DFT results

According to SCAN, L10 FeNi has a density of states within about 0.4 eV of the Fermi level of 0.610 states/eV per atom, a spin polarisation near the Fermi level of -56.56 % and a largest spin moment on one atom of 2.925 μB. Experimentally, Fe0.5Ni0.5 (alloy, Fm-3m) has an ordered moment of 2.6 μB (for Fe, neutron diffraction and magnetometry). At the DFT (PBE) level, GaAlNAs [No. 156] shows a density of states within about 0.4 eV of the Fermi level of 0.138 states/eV per atom. At the PW91 level, tungsten boride (W2B) [No. 140] (with -2% equibiaxial strain applied parallel to (001)) shows a density of states within about 0.4 eV of the Fermi level of 0.545 states/eV per atom. According to r2SCAN meta-GGA, a germanium substitutional on antimony (GeSb) (site 1 of 2) in Ga3AsSb2 [No. 156] (biaxially strained by +3% in the (0001) plane ({111} in cubic notation), substituted fraction 1/8) has a density of states within about 0.4 eV of the Fermi level of 0.144 states/eV per atom. According to DFT (PBEsol), GeCSi6 [No. 8] has a density of states within about 0.4 eV of the Fermi level of 0.047 states/eV per atom. According to DFT-LDA, the Ag-Cu-Sn compound AgCu5Sn2 [No. 25] has a density of states within about 0.4 eV of the Fermi level of 0.247 states/eV per atom. At the DFT (PBE) level, a tetragonal WB(110) slab (6.7 Å thick layer) shows a density of states within about 0.4 eV of the Fermi level of 0.437 states/eV per atom. According to revPBE, Pb substituting for Sb in BaPtSb [P-6m2] (1 in 8) (remark: doubtful) has a density of states within about 0.4 eV of the Fermi level of 0.585 states/eV per atom. According to DFT (PBE), a neutral Al-on-V antisite in V2AlO4 [I41/amd] (28-atom cell) (remark: doubtful) has a density of states within about 0.4 eV of the Fermi level of 0.302 states/eV per atom and a spin polarisation near the Fermi level of -4.95 %. At the DFT (PBE) level, a neutral Hf-on-Ti antisite in Hf2AlTiC4 [Pmmm] (32-atom cell) shows a density of states within about 0.4 eV of the Fermi level of 0.290 states/eV per atom. According to RPBE+D3, a boron substitutional on beryllium (BBe) in BeGeAs2 [No. 160] (1 out of 7) has a density of states within about 0.4 eV of the Fermi level of 0.117 states/eV per atom. According to DFT (PBEsol), L12 TiZn3 [Pm-3m] has a density of states within about 0.4 eV of the Fermi level of 0.694 states/eV per atom. At the DFT (PBEsol) level, vanadium niobium carbide (VNbC2) [No. 12] shows a density of states within about 0.4 eV of the Fermi level of 0.458 states/eV per atom. According to DFT (PBEsol), the Fe-Co-Ni compound Fe2Co3Ni3 [No. 115] has a density of states within about 0.4 eV of the Fermi level of 0.847 states/eV per atom, a spin polarisation near the Fermi level of -50.45 % and a largest spin moment on one atom of 2.723 μB. According to r2SCAN meta-GGA, P substituting for C in HfNbCN [P4/mmm] (25% P) has a density of states within about 0.4 eV of the Fermi level of 0.267 states/eV per atom. According to DFT (PBE), titanium aluminum indium nitride (Ti6AlInN2) [No. 123] has a density of states within about 0.4 eV of the Fermi level of 0.981 states/eV per atom and an energy of mixing from Ti3AlN and Ti3InN in the Pm-3m structure of 0.085 meV/atom.